First-principles data

Calculations on SiH2(NMe2)2 adsorbed on bare W(110) (adsorbed without dissociation, 0.88/nm²) with rev-vdW-DF2 yield a shortest Si(adsorbate)-W(surface) bond length of 2.50 Å.